Computed values

compound	symmetry	functional	result
Li3SbO4	P2/c	DFT-r2SCAN	E_f -2.02 eV atom⁻¹
BaHgO2	R-3m	the study of doping limits (r2SCAN, against HSE06's band edges)	Fermi-level limit for hole doping, measured upward from the top of the valence band 0.16 eV; n-type pinning energy below the CBM 0.44 eV